Calculated properties

According to DFT-r2SCAN, P2Pd8S [C2/m, monoclinic] has a permittivity at 633 nm (ε1) of -1.5 and a permittivity at 633 nm (ε2) of 15.

At the DFT-r2SCAN level, CaAgO2 [Cmmm] shows an electrons per atom (filled shells, Ag 4d) of 9.5, a band centre from the Fermi level (filled shells, Ag 4d) of -3.80 eV, an electrons per atom (filled shells, O 2p) of 5.2 and a band centre from the Fermi level (filled shells, O 2p) of -2.95 eV.

According to DFT-r2SCAN, GaIn3 [Cmcm, orthorhombic] has an interband ε2 (0.5 eV) of 202, an interband ε2 (0.75 eV) of 111, an interband ε2 (1 eV) of 75, an interband ε2 (1.25 eV) of 53, an interband ε2 (1.5 eV) of 35 and an interband ε2 (2 eV) of 15.

According to DFT-r2SCAN, LaGeO3Cl [C2/m] has a mean electron mass of 0.79 m_e.

At the DFT-r2SCAN level, AlSr2Zn2 [Immm, orthorhombic] shows an elastic constant (C11) of 101 GPa, an elastic constant (C12) of 30.8 GPa, an elastic constant (C13) of 9.3 GPa, an elastic constant (C22) of 33.5 GPa, an elastic constant (C23) of 21.0 GPa and an elastic constant (C33) of 72.1 GPa.

At the r2SCAN+rVV10 level, Bi4Ca2Sb [I4/mmm, tetragonal] shows a quadrupole coupling size (Bi) of 701 MHz, a highest NQR line (Bi) of 108 MHz, a field gradient Vzz (Sb) of 15.3 ×10²¹ V/m², a field gradient's asymmetry (Sb) of 0.00, a quadrupole coupling size (Sb) of 201 MHz and a highest NQR line (Sb) of 60.4 MHz.

According to r2SCAN+rVV10, C12H13FO4 [P21, monoclinic] has an energy above hull of 211 meV/atom, a cohesive energy of 4.88 eV/atom and a density of 1.48 g/cm³.

At the DFT-r2SCAN level, HfCo4P2 [P42/mnm] shows a nearest neighbours (Co–P) of 2.21 Å and a nearest neighbours (Hf–P) of 2.70 Å.

At the r2SCAN shifted to the HSE06 gap level, MgO6Ra2W [Fm-3m, cubic] shows an onset of direct absorption at 10 per μm of 4.86 eV, a direct absorption at 589 nm of 0.00 per μm and an efficiency of an ideal solar cell 0.5 μm thick by direct absorption of 0.0 %.

According to DFT-r2SCAN, Co7Ni [Fm-3m, cubic] has a log moment slope with log volume of 0.38 and a hydrostatic bulk modulus of 215 GPa.

According to r2SCAN+U, CuCr2PuO8 [Cmmm] has a net moment of 0.42 μB/atom.

According to DFT-r2SCAN, MgNi3Ga2 [P6/mmm] has a quadrupole coupling size (Ni) of 8.56 MHz, a highest NQR line (Ni) of 4.82 MHz, a field gradient Vzz (Ga) of -11.0 ×10²¹ V/m², a field gradient's asymmetry (Ga) of 0.00, a quadrupole coupling size (Ga) of 45.4 MHz and a highest NQR line (Ga) of 22.7 MHz.

According to DFT-r2SCAN, B5IMg8N10 [Imma, orthorhombic] has a gap slope with pressure of 34.6 meV/GPa, a calculated gap slope with log volume of -2.70 eV, a calculated least direct gap slope with log volume of -2.70 eV and a hydrostatic bulk modulus of 77.9 GPa.

At the r2SCAN+U level, Hg2NiO6Te [R-3, rhombohedral] shows a field gradient Vzz (O) of 10.7 ×10²¹ V/m², a field gradient's asymmetry (O) of 0.80, a quadrupole coupling size (O) of 6.62 MHz and a highest NQR line (O) of 1.81 MHz.

At the DFT-r2SCAN level, DyGeLi [P-62m, hexagonal] shows a states at the Fermi level of 0.039 per eV per atom.

At the DFT-r2SCAN level, F6K2Th [Immm, orthorhombic] shows an energy of formation of -3.88 eV/atom.

According to DFT-r2SCAN, UCr4C4 [I4/m] has a nearest neighbours (Cr–C) of 1.94 Å and a nearest neighbours (U–C) of 2.57 Å.

According to r2SCAN+rVV10, AsCs3O3S [P21/m, monoclinic] has a field gradient Vzz (As) of 5.07 ×10²¹ V/m², a field gradient's asymmetry (As) of 0.23, a quadrupole coupling size (As) of 38.1 MHz, a highest NQR line (As) of 19.2 MHz, a field gradient Vzz (S) of 17.8 ×10²¹ V/m² and a field gradient's asymmetry (S) of 0.01.

At the r2SCAN+rVV10 level, Br6Fr2RbTl [Fm-3m, cubic] shows an electrons per atom (filled shells, Rb 4p) of 6.0, a band centre from the valence band top (filled shells, Rb 4p) of -8.93 eV, an electrons per atom (filled shells, Tl 6s) of 1.1, a band centre from the valence band top (filled shells, Tl 6s) of -5.49 eV, an electrons per atom (filled shells, Tl 6p) of 1.4 and an electrons per atom (filled shells, Br 4p) of 5.5.

According to DFT-r2SCAN, Al4BaSr [Imm2, orthorhombic] has a reflectance (450 nm) of 62 %, a reflectance (550 nm) of 61 %, a reflectance (633 nm) of 57 % and a reflectance (650 nm) of 57 %.

According to r2SCAN+rVV10, C12H17NO4S [P21] has an electron mass (along a) of 3.2 m_e, an electron mass (along b) of 11 m_e and an electron mass (normal to the ab plane) of 17 m_e.

According to r2SCAN shifted to the HSE06 gap, CsF4PdRb [Pmmm, orthorhombic] has a refractive index at 589 nm (along a) of 1.52, a refractive index at 589 nm (along b) of 1.54 and a refractive index at 589 nm (along c) of 1.54.

According to DFT-r2SCAN, Al4Ga2LaRh [P4/mmm, tetragonal] has a plasma frequency of 4.70 eV, a rms Fermi velocity of 7.59 ×10⁵ m/s, a resistivity times mean free path of 17.4 ×10⁻¹⁶ Ω m², a lowest plasma frequency of 4.07 eV, a highest plasma frequency of 4.99 eV and a resistivity times mean free path along best axis of 15.3 ×10⁻¹⁶ Ω m².

According to DFT-r2SCAN, GaPt3V12 [Pmmm, orthorhombic] has a states at the Fermi level of 0.94 per eV per atom.

At the DFT-r2SCAN level, AgPt3Ti8 [P4/mmm, tetragonal] shows a width of hyperbolic range of 0.00 eV and a mean interband ε2 from 800 to 2500 nm of 39.

At the r2SCAN+rVV10 level, C12H12F6N4Si [P-1, triclinic] shows an elastic constant (C24) of 0.1 GPa, an elastic constant (C25) of -2.9 GPa, an elastic constant (C26) of 2.3 GPa, an elastic constant (C34) of 1.7 GPa, an elastic constant (C35) of -11.3 GPa and an elastic constant (C36) of 6.7 GPa.

At the DFT-r2SCAN level, Sc5O6 [C2/m] shows a unscreened plasma energy of free electrons of 4.60 eV, a least unscreened plasma energy over polarisations of 4.08 eV, a lowest plasmon of 2.93 eV, a width of clear window above plasmon of 2.54 eV, a plasmonic quality −ε1/ε2 at 633 nm of 2.4 and a sunlight absorbed by an opaque piece of 32 %.

According to r2SCAN+rVV10, K2Ag2ZrS4 [C222] has an electron density of states mass of 0.44 m_e, an effective density of conduction states at 300 K of 7.4e+18 per cm³, a distance to the next conduction band of 0.69 eV, a hole mass of 0.94 m_e, a hole density of states mass of 2.6 m_e and an effective density of valence states at 300 K of 1.1e+20 per cm³.

According to DFT-r2SCAN, ScPd14Ga [P4/mmm] has a mean Bader basin volume (Sc) of 9.5 Å³, a mean Bader basin volume (Pd) of 15.7 Å³ and a mean Bader basin volume (Ga) of 11.9 Å³.

At the DFT-r2SCAN level, CrHf2Ir [Fm-3m, cubic] shows an energy of formation of -0.48 eV/atom.

At the DFT-r2SCAN level, AgCa2FeN [P4/mmm, tetragonal] shows a states at the Fermi level of 0.77 per eV per atom.

According to r2SCAN+SOC, Na4Al3Ge3O12Cl [P-43n] has a valence spin splitting of 0.00 meV and a conduction spin splitting of 0.00 meV.